Computed values

B2 MnRh, under biaxial strain of +2.4% in the (110) plane by GGA-PBEsol → density of electronic states g(E) within roughly 0.2 eV on either side of the Fermi level 0.800 states/eV per atom, Fermi-surface average of vF 3.858 10⁵ m/s, spin polarisation in the vicinity of the Fermi level 78.95 %, largest local spin magnetic moment μ_spin 3.478 Bohr magnetons, E(ε) − E(0) 17.39 meV/atom, mean in-plane stress σ∥ (positive = tensile) 8.011 GPa; vs observed: unstrained MnRh (tetragonal CuAu (L1_0) type, P4/mmm): ordered moment 2.3 μB (for Mn, 77 K, neutron diffraction)
TiRu2RhAl2 (space group Cmmm), -1.2% uniaxial strain along [010] by GGA-PBEsol → density of electronic states g(E) within roughly 0.2 eV on either side of the Fermi level 0.415 states/eV per atom, E(ε) − E(0) 1.725 meV/atom, longitudinal stress in uniaxial tension (+) or compression (−) -3.398 GPa
Ti2WIn (space group P4/mmm), +3% uniaxial strain along [110] by HSE03+SOC → density of electronic states g(E) within roughly 0.2 eV on either side of the Fermi level 0.488 states/eV per atom, Fermi-surface average of vF 3.988 10⁵ m/s, E(ε) − E(0) 10.14 meV/atom, longitudinal stress in uniaxial tension (+) or compression (−) 6.223 GPa
WMo8 (space group I4/mmm), under biaxial strain of +1.2% in the (100) plane by r²SCAN+SOC → density of electronic states g(E) within roughly 0.2 eV on either side of the Fermi level 0.542 states/eV per atom
Ir5Pt (space group Cmmm) by r²SCAN → density of electronic states g(E) within roughly 0.2 eV on either side of the Fermi level 0.965 states/eV per atom
CaPt3Ga4 (space group P4/mmm), in the SrPt3Ga4 lattice by GGA-PBEsol → density of electronic states g(E) within roughly 0.2 eV on either side of the Fermi level 0.432 states/eV per atom
ZrAu2 (space group I4/mmm) by LDA (VWN) → density of electronic states g(E) within roughly 0.2 eV on either side of the Fermi level 0.547 states/eV per atom, Fermi-surface average of vF 2.524 10⁵ m/s
hafnium ditelluride (HfTe2) (space group P6_3mc) by rVV10 → density of electronic states g(E) within roughly 0.2 eV on either side of the Fermi level 0.280 states/eV per atom
Sr2TiAlO6 (space group Fm-3m) by r²SCAN → density of electronic states g(E) within roughly 0.2 eV on either side of the Fermi level 0.425 states/eV per atom
Au4SnSiBi4 (space group Pm), under biaxial strain of +1.5% in the (001) plane by r²SCAN → density of electronic states g(E) within roughly 0.2 eV on either side of the Fermi level 0.355 states/eV per atom, mean in-plane stress σ∥ (positive = tensile) 0.683 GPa
HfAg5 (space group P4/mmm) by optB88-vdW → density of electronic states g(E) within roughly 0.2 eV on either side of the Fermi level 0.547 states/eV per atom, G_VRH 24.70 GPa, Hill-averaged Young's modulus 68.08 GPa, C11 121.6 GPa, C12 75.35 GPa, C13 81.54 GPa
PbSn (space group R-3m) by LDA+SOC → density of electronic states g(E) within roughly 0.2 eV on either side of the Fermi level 0.150 states/eV per atom
tantalum disulfide (TaS2) (space group R-3m) by rVV10 → density of electronic states g(E) within roughly 0.2 eV on either side of the Fermi level 0.552 states/eV per atom, Fermi-surface average of vF 4.842 10⁵ m/s
TaVTi4Ga2 (space group I4/mmm), under biaxial strain of +2% in the (001) plane by DFT-LDA → density of electronic states g(E) within roughly 0.2 eV on either side of the Fermi level 1.415 states/eV per atom, spin polarisation in the vicinity of the Fermi level -16.66 %, largest local spin magnetic moment μ_spin 0.702 Bohr magnetons
GeVTe3 (space group R-3), on the lattice of GeCrTe3 by DFT-LDA → density of electronic states g(E) within roughly 0.2 eV on either side of the Fermi level 0.840 states/eV per atom, spin polarisation in the vicinity of the Fermi level 96.57 %, largest local spin magnetic moment μ_spin 2.412 Bohr magnetons
Zr2RuIn (space group P4/mmm), at 8 GPa by TPSS → density of electronic states g(E) within roughly 0.2 eV on either side of the Fermi level 0.777 states/eV per atom, Fermi-surface average of vF 2.823 10⁵ m/s